Simulation summary

Q: What does RPBE//r2SCAN+rVV10 give for the etch step (*Si)3Si(CH3) + HF(g) + H2O(g) → (*Si)2SiF(CH3) + *SiH + H2O(g) (HF breaking the Si-Si back bond, with H2O as the proton's relay) on Si(111), with one CH3 on each top Si atom (1.15 nm² cell) (remark: r2SCAN+rVV10 missed its lab check on barriers)?
A: The Ea (from the adsorbed state) is 4.01 eV, the ΔETS vs. isolated reactants is 3.73 eV and the reverse barrier from the adsorbed products is 2.91 eV.